First-principles data

When Pt$_{3}$Si (Pm$\bar{3}$m) is calculated with r2SCAN, the B$_{0}$ is 253 GPa. When CuAlGeTe$_{4}$ (I$\bar{4}$) is calculated with r2SCAN+rVV10, the B$_{0}$ is 39 GPa. When antiperovskite MgCo$_{3}$C is calculated with r2SCAN, the B$_{0}$ is 182 GPa. When LaThN2 (R-3m) is calculated with r2SCAN, the B$_{0}$ is 155 GPa. When Ca$_{2}$RuIrO$_{6}$ (C2/m) is calculated with r2SCAN, the B$_{0}$ is 177 GPa. When Y$_{2}$Co$_{2}$SiC (Immm) is calculated with r2SCAN, the B$_{0}$ is 125 GPa. We ran r2SCAN on TbTiSi (P4/nmm) and found that its B$_{0}$ is 93 GPa. We ran r2SCAN on chalcopyrite ZnGeAs$_{2}$ and found that its B$_{0}$ is 70 GPa.